First-principles data

a-SiO2 with OH coverage of 4.1 nm⁻², Br atom (in Br2Ti; bonded to Ti; one of 2 alike) of the adsorbed product of the step O-H* + O-TiBr3* → (O)2TiBr2* + HBr (earlier: TiBr4 binds at O-H and loses Br as HBr), coverage 0.69 per nm² by r²SCAN on r²SCAN+rVV10 geometries (remark: one small patch, and a learned potential made the glass; the surface is metastable, as it has a lower form; the product may have lower forms) => initial-state Bader charge of Br (no core hole) -0.51 e, Bader charge on core-ionised Br, counting the hole's positive charge 0.16 e, Bader electrons gained by the adsorbate upon core-hole creation (overestimates the charge transfer) 0.22
4H-SiC, substitutional gallium impurity at the silicon site, 4H polytype, charge 0, spin 1/2, on the hexagonal site of Si, about C1 symmetry, nucleus: C with 4 Si at 1.89 to 1.90 Å, 6.27 Å from the atom with the most spin by PBEsol on HSE06 geometries => isotropic ¹³C hyperfine coupling constant 3.11 MHz, ¹³C anisotropic hyperfine parameter b (A∥ = a + 2b) 5.10 MHz, Voronoi atomic spin population ρ 0.046 electrons
SiH3CH3 adsorbed on the TiSi2 (131) facet terminated by silicon and titanium (C54 structure, a axis shortest, c axis longest) by rev-vdW-DF2 (remark: this method missed its lab check on binding energies) => adsorption Gibbs free energy ΔG_ads(T, p) at T = 200 °C and p = 10 Pa, harmonic approximation 0.01 eV, adsorption Gibbs free energy ΔG_ads(T, p) at T = 300 °C and p = 10 Pa, harmonic approximation 0.26 eV, adsorption Gibbs free energy ΔG_ads(T, p) at T = 400 °C and p = 10 Pa, harmonic approximation 0.50 eV
Zn at the interface of a Σ7 (0001) twist bicrystal of hcp Ru, substituting for Ru, 2.26 solute atoms per nm² by DFT-r2SCAN (remark: the solute changed the boundary's structure) => minimum Zn-Ru internuclear distance 2.68 Å, Bader charge of the Zn solute 0.29 e, extra boundary-normal displacement of the grains compared with the clean boundary (positive = expansion) 0.02 Å
all-amorphous HfO2-on-Al2O3 stack, O atom (bonded to 2 Al at 1.70 to 1.76 Å with an angle of 145°; 4.4 Å from the defect's centre; 5.5 Å into the amorphous Al2O3 from the other interface) at an O vacancy (charge 0; 4.2 Å into the amorphous Al2O3 from the interface) in a stack by PBEsol ΔSCF on HSE06 geometries (remark: atoms' shifts narrowly missed their lab check; one small model of the interface) => final-state term in ΔEB(O 1s), taking the interior mean of the defect-free amorphous Al2O3 as zero 0.02 eV
clean CoO(100) surface, reaction Co* + 2 HCl(g) + 2 pyridine(g) → Co vacancy holding 2 H + CoCl2(py)2(g) (py = pyridine) at a top Co atom (originally bonded to 5 O), 1.42 nm² cell by RPBE//r²SCAN+rVV10 (remark: not checked against measurements; a structure isn't fully relaxed) => overall reaction energy per atom removed -2.40 eV
Ga-Zn-O in the amorphous phase (Ga:Zn at. ratio 2:1), Zn atom (bonded to 4 O; 3.63 Å from the defect) at an O vacancy holding one H (charge +1; as H on metal; the missing O was bonded to 2 Ga and 1 Zn; nearest metals Ga at 1.8 Å, Zn at 2.1 Å, Ga at 2.7 Å, Ga at 3.6 Å and Ga at 3.6 Å) by DFT-r2SCAN (remark: not checked against measurements; a learned potential made the glass; without the cell's charged background, about 0.2 eV higher per unit of positive charge; with the core hole its sign may differ) => initial-state Zn 1s core-level binding energy shift relative to the Zn average in the defect-free film -0.28 eV, initial-state Zn 1s core-level binding energy shift relative to the same atom in the defect-free structure 0.10 eV
non-crystalline Si3N4 with areal densities of 4.3 fluorine atoms/nm² and 4.3 NH groups/nm², etch step (*N)2(*NH)SiF + HF(g) + H2O(g) → (*N)(*NH)SiF2 + *NH + H2O(g) (HF breaking the Si-N back bond (to *N), with H2O as the proton's relay), at the Si that starts bonded to F at 1.59, N at 1.69, N at 1.80 and N at 1.84 Å, whose 1.80 Å bond breaks, 1.16 nm² cell by RPBE//r²SCAN+rVV10 (remark: not checked against measurements; a ligand bridges two atoms, which the equation doesn't show; its edge-sharing tetrahedra may be unusually reactive; one patch of a glass that a learned potential made; one site of one small amorphous model; the surface is metastable, as it has a lower form) => E_rxn (non-interacting products minus non-interacting reactants) 0.27 eV
gaseous SnCl3(NHMe), name: trichloro(methylamido)tin by binary-encounter-Bethe (BEB) theory on G0W0 levels//ωB97X-D3(BJ) (remark: this method missed its lab check) => peak electron-impact TICS 18.9 Å²
fourth transition state in the aqueous cleavage of the Si-O bond of SiF3-OSi(OH)3 (a cluster model of SiO2) by water (helped by F⁻), 3 further explicit waters, etchant at 1 mol/L, associative path; at this point: Si-O breaks by ωB97M-V/SMD//B3LYP-D4 => bond order (Wiberg) of the Si–O linkage to the departing fragment 0.08, intrinsic atomic orbital partial charge on the central silicon atom 2.01 e, IAO charge on the leaving O -0.91 e
ZrB2 (zirconium boride) [P6/mmm], interstitial rhenium (Re_{i}) diffusion by PBEsol on r²SCAN geometries (remark: not checked against measurements) => activation energy for migration within the (001) plane 2.68 eV, migration barrier in all three dimensions 2.91 eV, energy of the true interstitial relative to the lowest-energy configuration, in which it occupies a host site 1.28 eV, migration barrier for purely interstitial diffusion, without occupying a host lattice site 1.40 eV
hydroxylated m-ZrO2(-111) slab with 4.5 bridge-bonded OH per nm² of surface, intact adsorbed BCl3, coverage 0.75 per nm² by r²SCAN on r²SCAN+rVV10 geometries (remark: a bond of the surface opens) => adsorbate-induced vacuum level shift relative to the adsorbate-free surface 0.33 eV
a C vacancy near the interface of SiO2 on the polar faces of 4H-SiC (model 3), 3.2 Å into the 4H-SiC from interface 2, the C face, (000-1), of 4H-SiC against SiO2, at a site bonded to 4 Si by DFT-r2SCAN (remark: one site in one model; a nearby site is lower; a lower state of another sort isn't counted; includes a wider rearrangement of the stack; involves a charge that breaks a bond of the interface's own; the same calculation in HSE06 missed its lab check) => defect effective U parameter centered on charge state +1 0.02 eV
amorphous In-Zn oxide (In:Zn = 1:3), Zn atom (neighbours O at 1.94, 2.00 and 2.04 Å; H at 1.58 Å; nearest metal Zn at 2.95 Å; 1.58 Å from the defect) at interstitial H (charge -1; as H on metal; nearest metals Zn at 1.6 Å, In at 1.9 Å, Zn at 2.4 Å, Zn at 3.1 Å and Zn at 3.4 Å) by LAK on r²SCAN geometries (remark: such values missed their lab check; a learned potential made the glass; usually not the lowest form at this charge; the sign means little, as η is near 1) => C_Q(⁶⁷Zn) 16.1 MHz, ηQ 0.90
Al(C2H5)F(a) → AlF(a) + C2H5(a), RuAl(110), Al/Ru termination by RPBE//rev-vdW-DF2 => activation energy from the adsorbed reactant 0.28 eV
antipolar orthorhombic Pbca HfO2 with cation fractions of 9.38% lanthanum and 9.38% phosphorus, stress-free, one quasi-random Hf26La3P3O64 cell by r²SCAN+rVV10 => CN_eff(O) 2.7, mean bond length around O 2.022 Å
GaN(000-1):H, reaction SiH2(g) + H* → SiH3* (insertion in a surface bond) at a surface N atom, H on three top atoms in four, 1.05 nm² cell by r²SCAN+rVV10 => Si–N distance for the bond formed in the reaction, in the product 1.74 Å, Si–H distance for the bond formed in the reaction, in the product 1.49 Å
Ge(100)-(2×1) with every dimer capped by one OH and one H, the OH groups aligned on one side of the row, surface Ge atom (bonded to O and Ge, and to 2 O of the adsorbate; 1.2 Å below the adsorbate-free surface's top heavy atom) beside reacted O3 (split into O (on Ge) and O2 (on Ge)), coverage 0.78 per nm² by PBEsol ΔSCF on r²SCAN+rVV10 geometries (remark: a 3p hole stands in for the 3d one; other products may be lower) => Ge 3d5/2 core-level binding energy (CLBE, from the surface's pre-adsorption vacuum level, aligned to one measured peak) 35.14 eV, XPS chemical shift of Ge 3d5/2 from the substrate component 1.27 eV
β-Ga2O3 [C2/m], substitutional carbon impurity at the oxygen site, threefold (two tetrahedral Ga neighbors) O site, charge -1, 1 unpaired electron, no free-carrier scattering, 1e20 defects/cm³, averaged over directions by HSE06 (partly with r²SCAN force constants) + T-matrix and Boltzmann transport (remark: the same calculation in r2SCAN missed its lab check on dopants that give free carriers; leaves out scattering by the defect's spin or reorientation) => lattice thermal conductivity κL at 300 K in the mass-only approximation for defect scattering 16.2 W/mK
Si2Cl6* dissociation to 2 SiCl3* on the Si termination of NbSi2(10-12), precovered with 5.2 Br per nm², 1.53 nm² cell by harmonic transition-state theory on rev-vdW-DF2 (remark: this method missed its lab check on clean surfaces' barriers; the barrier may be too low, as DFT didn't follow the whole path; may be too fast, as any rise to the separated fragments isn't counted) => decadic logarithm of the reactive sticking coefficient at 300 °C in the absence of blocking by the layer -13.2
bare cubic TaN(100), distorted, Si atom (bonded to 4 F, and to N and Ta of the surface) of intact adsorbed SiF4, coverage 0.65 per nm² by PBEsol ΔSCF on r²SCAN+rVV10 geometries (remark: its lab check passed, but had no case like this; the thin slab distorts; the surface is metastable, as it has a lower form; partly dissociated, with a bond stretched by over 18%; the slab is probably too thin, so it may be 0.4 eV off) => EB(Si 2p3/2) (EF = 0, calibrated to one experimental line) 102.44 eV
C at the Σ9 symmetric tilt GB in fcc Ir with boundary plane (114) and tilt axis [1-10], interstitial, 0.8 solute atoms per nm² by DFT-r2SCAN (remark: a lower structure may exist) => minimum C-Ir internuclear distance 1.96 Å, Bader charge of the C solute -0.58 e, extra boundary-normal displacement of the grains compared with the clean boundary (positive = expansion) 0.05 Å
Ga-Zn-O in the amorphous phase (Ga:Zn at. ratio 1:1), Ga atom (bonded to 4 O; 2.82 Å from the defect) at interstitial H (charge -1; as H on metal; nearest metals Zn at 1.7 Å, Ga at 1.8 Å, Zn at 2.6 Å, Ga at 2.7 Å and Zn at 2.7 Å) by LAK on r²SCAN geometries (remark: such values missed their lab check; a learned potential made the glass; usually not the lowest form at this charge) => ⁷¹Ga quadrupole coupling C_Q (eQV_zz/h) -22.4 MHz
third transition state in the aqueous cleavage of the Si-Si bond of Si(SiH3)(OH)2-SiH3 (a cluster model of silicon) by F⁻, 6 further explicit waters, etchant at 1 mol/L, associative path; at this point: H transfer by B3LYP-D4/C-PCM => Si(central)–Si(leaving) bond length 4.172 Å, imaginary frequency magnitude 737 1/cm